Computed values

Crystal	Symmetry	Theory	Magnetic moment [μB per atom]
NbCu3Te2S2	Cmm2	r2SCAN+rVV10	0.00
Cu3GeSe4	I-42m	DFT (r2SCAN)	0.00
CrFeZnO4 spinel	Imma	r2SCAN+U	0.29
pyrochlore LHO	Fd-3m	hybrid DFT (HSE06)	0.00